According to r2SCAN meta-GGA, Cs2Ca2Si3O9 (Pc, no. 7) has a conduction-band effective mass of 0.49 mₑ.
According to r2SCAN+rVV10, Ag(BF4)2 (C2/m, no. 12) has a conduction-band effective mass of 40.00 mₑ.
At the r2SCAN meta-GGA level, K3NaPd2F9 (P-3m1, no. 164) shows a conduction-band effective mass of 7.40 mₑ.
According to r2SCAN meta-GGA, SrZrO3 (Cmcm) has a conduction-band effective mass of 0.64 mₑ.
At the r2SCAN+rVV10 level, MnAs4S7 (C2/m) shows a conduction-band effective mass of 0.27 mₑ.
At the r2SCAN meta-GGA level, Li4GeIrO6 (C2) shows a conduction-band effective mass of 16.00 mₑ.
According to r2SCAN+rVV10, CaYAsSe (R3m, no. 160) has a conduction-band effective mass of 0.32 mₑ.
At the r2SCAN+rVV10 level, RbHgCl2F (P21/m) shows a conduction-band effective mass of 0.57 mₑ.
According to r2SCAN meta-GGA, MgTi2O5 (P21, no. 4) has a conduction-band effective mass of 2.80 mₑ.
At the r2SCAN meta-GGA level, Ag3AuSe2 (R32, no. 155) shows a conduction-band effective mass of 0.20 mₑ.
At the r2SCAN meta-GGA level, Li2Pb3PaS6 (C2/m, no. 12) shows a conduction-band effective mass of 1.40 mₑ.
At the r2SCAN+rVV10 level, BSeF (P21/m, no. 11) shows a conduction-band effective mass of 0.44 mₑ.
At the r2SCAN+rVV10 level, Cs4As2O5 (Cm, no. 8) shows a conduction-band effective mass of 0.79 mₑ.
According to r2SCAN+rVV10, NaGeAs3 (P21/m, no. 11) has a conduction-band effective mass of 0.21 mₑ.
At the r2SCAN+rVV10 level, 4H-PbI2 shows a conduction-band effective mass of 0.39 mₑ.
According to r2SCAN+rVV10, Sr3BiN (P63/mmc, no. 194) has a conduction-band effective mass of 0.12 mₑ.